Ti₃Ta₂Co₄Cu (space group P4mm) by DFT-r2SCAN → total magnetic moment per atom 0.5 μB/atom
RuAg (space group P-6m2) by DFT (LDA) (remark: doubtful) → total magnetic moment per atom 0.0 μB/atom
WMn₃Co₄P₄ (space group Pm), biaxial ε_∥ = +1.5%, (100) plane by DFT-PBEsol → total magnetic moment per atom 0.8 μB/atom
B2 CoAl (space group Pm-3m) by rSCAN → total magnetic moment per atom 0.1 μB/atom